Computed values

PET-OMAD-S+D3(BJ) (machine-learned potential) predicts that a sheet of Hf4ZrSe10 (C2/m) (2 layers) has an energy of cleavage of 0.76 J m⁻². PBE+D3(BJ) predicts that a (010) film of InAl2P3 (about 12 Å thick ({110} on the underlying cubic axes), with Sb for the outermost P) has an electron affinity χ of 4.12 eV. DFT-PBEsol predicts that a (001)-cut slab of NiAs2 (approximately 9 Å thick, with Co on the outermost Ni sites) has an average DOS within approximately ±0.2 eV of the Fermi level of 0.561 states/eV per atom. DFT (r2SCAN) gives BeCdSn2P4 (I-4, #82) a unit-cell parameter a of 5.637 angstrom, a cell length c of 11.35 angstrom, a density ρ of 4.445 g/cm^3, a mean distance to the closest neighbouring atom of 2.335 angstrom and a shortest interatomic distance of 2.216 angstrom. GFN1-xTB (tight binding) gives a neutral vacancy on the Sn sublattice in ordered Sn0.125Ge0.75Si0.125 (P3m1, #156) (32-site supercell) an average DOS within approximately ±0.4 eV of the Fermi level of 0.309 states/eV per atom. DFT-PBEsol predicts that a La4N3H3(100) slab (P2/m, #10) (6.0 Å thin film) has a surface energy γ of 0.78 J m⁻². PET-OMAD-S (machine-learned potential) gives substitutional Bi on the Pb site in ScPb2TaO6 (Pmm2, #25) (1-in-8 replacement) a ΔE_sub of 0.60 eV. DFT (LDA) predicts that Sr2HfSnO6 (I4/m) has a unit-cell parameter a of 5.638 angstrom, a cell length c of 8.158 angstrom, a density ρ of 7.280 g/cm^3, a mean distance to the closest neighbouring atom of 2.143 angstrom and a shortest interatomic distance of 2.037 angstrom. DFT-PBE predicts that Ge2Sb2SeS4 (Cm) has a theoretical energy band gap of 0.00 eV. DFT (r2SCAN) predicts that the (11-20) surface of gray antimony (Sb) (6.6 Å thin film) has an electron affinity χ of 4.43 eV. DFT-PBEsol gives AuCdSn8 (C222, #21) a unit-cell parameter a of 6.612 angstrom, a cell parameter along the b axis of 11.80 angstrom, a cell length c of 6.589 angstrom, a density ρ of 8.136 g/cm^3, a mean distance to the closest neighbouring atom of 2.879 angstrom and a shortest interatomic distance of 2.856 angstrom. r2SCAN+D4 predicts that the (11-20) surface of wurtzite AlN (P63mc) (6.3 Å film) has an electron affinity χ of 2.64 eV. In the lab, AlN (P63mc) shows an electron affinity of 1.9 eV. DFT (r2SCAN) gives a HfTiN(010) slab (Cmmm, #65) (7.5 Å thin film) an E_vac − EF of 3.57 eV. DFT (r2SCAN) gives Sn substituting for P (site 2 of 2) in Al2AsP (P3m1) (1 in 8) a theoretical largest Eg near the Fermi energy of 1.163 eV and a theoretical occupied-unoccupied gap of 0.000 eV. DFT (r2SCAN) predicts that a LiCrPBr(11-20) slab (P3m1, #156) (7.0 Å thin film) has an electron affinity χ of 4.48 eV. DFT-PBE gives Ge3Si11 (Cm, #8) (remark: doubtful: the k-points may have missed a band edge, or a crossing of bands) a theoretical largest Eg near the Fermi energy of 0.597 eV and a theoretical occupied-unoccupied gap of 0.597 eV.